DFT results

| compound | space group | case | method | remark | result |
|---|---|---|---|---|---|
| Ni₂PdCo(112̄0) | R3m | 3.8 Å slab | HSE | doubtful: the run may have ended in a false, metastable or unconverged electronic or spin state | magnetic moment 1.1 μ_B/atom |
| TiSc₂O₅ | Cmc2₁ | Ca_Sc (site 1 of 2), on 1 of 12 sublattice sites | LDA+U | - | net spin magnetization integrated over the cell 1 μ_B; highest spin moment of any atom 0.466 μ_B |
| InHf₅(101̄0) | P6̄2m | 18.8 Å slab | GGA-PBEsol | - | near-Fermi-level density of states (DOS, window half-width ≈ 0.2 eV) 1.004 states/eV per atom |
| TaZr₃C₂N₂(112̄0) | R3̄m | 4.8 Å slab | r²SCAN+SOC | doubtful: it includes the strain energy of another functional's geometry | surface energy σ 3.3 J/m2 |
| AuPdCa | C2/m | - | SOGGA | - | near-Fermi-level density of states (DOS, window half-width ≈ 0.4 eV) 0.368 states/eV per atom |
| potassium trisulfide(100) | Cmc2₁ | 10.8 Å slab | r²SCAN | - | E_vac − E_VBM 4.9 eV |
| TiGaAl | I41/amd | neutral Ti-on-Al antisite, 24-atom cell, from the pure elements | HSE | doubtful: it includes the strain energy of another functional's geometry | defect formation energy 0.7 eV |
| Nb₆Mg₃O₁₁ | P3̄m1 | Ca_Mg (4-fold site), on 1 of 6 sublattice sites | HSE | doubtful: it includes the strain energy of another functional's geometry | substitutional energy -0.3 eV |
| ReMoS₃Te | Pmn2₁ | two-dimensional crystal, layer count 1 | MS-B86bl | doubtful: it includes the strain energy of another functional's geometry | formation energy per atom -0.3 eV atom⁻¹ |
| In₅Zn₂ZrHf₃ | Pm | - | r²SCAN+SOC | - | near-Fermi-level density of states (DOS, window half-width ≈ 0.4 eV) 0.370 states/eV per atom; mixing energy relative to Zr₄Zn₂In₅ and Hf₄Zn₂In₅ in the P2/m structure 2.622 meV atom⁻¹ |
| Sn₂CuBa(001) | Cmcm | 4.6 Å slab | GGA-PBEsol | - | near-Fermi-level density of states (DOS, window half-width ≈ 0.2 eV) 0.692 states/eV per atom |
| AuMgBa₂ | - | slab model of the (110) surface, about 8 Å thick, orientation given in the ordered crystal's axes, with silver in place of the outermost gold | GGA-PBEsol | - | WF 2.5 eV |
| Sc₂Ca₂Sb₂P(100) | I4/mmm | 9.7 Å slab | r²SCAN+SOC | doubtful: it includes the strain energy of another functional's geometry | surface energy σ 0.6 J/m2 |
| U₂PN₂(101̄1) | P3̄m1 | 5.8 Å slab | optPBE-vdW | - | theoretical energy band gap 0.0 eV |
| CsTe | Pbam | P_Te, on 1 of 16 sublattice sites | HSE | - | substitutional energy 2.0 eV |
| Hg₄CdSSe₄(010) | Imm2 | 4.3 Å slab | HSE12s | - | electron affinity (EA) 4.0 eV |